DFT results

1. CoFe3Rh8O16 [#115]: r2SCAN+U total magnetic moment per atom 0.0 μB per atom
2. HgZnAsCl [Pna21]: r2SCAN meta-GGA total magnetic moment per atom 0.0 μB per atom
3. Tl2InGaTe4 [#15]: r2SCAN+rVV10 total magnetic moment per atom 0.0 μB per atom
4. NiCoMn2O6 [#146]: r2SCAN+U total magnetic moment per atom 0.1 μB per atom
5. Sm2RhAg [Fm-3m]: r2SCAN meta-GGA (remark: 4f moments left out) total magnetic moment per atom 0.0 μB per atom
6. Cs5SnAs2P [#62]: r2SCAN+rVV10 total magnetic moment per atom 0.0 μB per atom
7. WBeSiC2 [P3m1]: r2SCAN meta-GGA total magnetic moment per atom 0.0 μB per atom
8. MgMnS2 [Pmn21]: r2SCAN+rVV10 total magnetic moment per atom 0.0 μB per atom